DFT results

Cr at the Σ11 (113) symmetric tilt grain boundary about [11̄0] in bcc Mo, solute swapped for a Mo atom 1.1 Å from the plane of the boundary, one per 0.99 nm² of boundary area; r²SCAN (remark: this method missed its lab check); segregation energy from a substitutional site in bulk Mo (negative if bound): -0.30 eV